DFT results

Crystal & Case & Method & Remark & Result \\
\hline
free-standing (101) slab of polar orthorhombic (Pca21) ZrO$_{2}$ with 8 cation layers & polar axis [001], F-substituted surfaces, 3 O per 37 Å² on each face exchanged for 2 F apiece & LDA on r2SCAN+rVV10 geometries & not checked against measurements; includes the effect of the field from its faces' net charge; it may have no barrier to the lower form; only metastable & excess energy per surface area (mean of both faces, relative to the crystal and free HF and H2O at 0 K) -0.837 J/m²; energy relative to the bulk monoclinic (P21/c) phase and free HF and H2O at 0 K -201.9 meV per cation; energy change from the bare film (per O replaced by 2 F, taking up HF and giving off H2O, negative if favorable) -2.206 eV \\
free-standing (101) slab of polar orthorhombic (Pca21) HfO$_{2}$ with 3 cation layers & bulk P ∥ c, clean slab, +/− faces set by P as cut & PBEsol on r2SCAN+rVV10 geometries & not checked against measurements; the film left that phase as it relaxed, and what it became depends on the search & excess energy per surface area (mean of both faces, relative to the crystal) 1.631 J/m²; energy relative to the bulk monoclinic (P21/c) phase 1295.4 meV per cation; vacuum level at the polarization's positive face minus that at its negative face 0.00 eV \\
free-standing (100) slab of polar orthorhombic (Pca21) Hf$_{0.5}$Zr$_{0.5}$O$_{2}$ with 4 cation layers & bare slab with optimized in-plane lattice, c as the polar axis, Hf planes alternating with Zr planes, areas and positive/negative faces defined as cut & HSE06 on r2SCAN+rVV10 geometries & not checked against measurements; the film left that phase as it relaxed, and what it became depends on the search & excess energy per surface area (mean of both faces, relative to the crystal) 0.920 J/m²; energy relative to the bulk monoclinic (P21/c) phase 432.8 meV per cation; vacuum level at the polarization's positive face minus that at its negative face 0.01 eV \\